First-principles data

ordered Hf₀.₅Zr₀.₅O₂ [Pc, No. 7], La replacing Hf complexed with an interstitial H atom, orthorhombic (polar), alternately stacked (001) planes of Hf and Zr, defect charge -2, C1 point symmetry / r2SCAN / bond length r(H–Zr) in the defect centre 2.012 Å / net spin magnetic moment 0 Bohr magnetons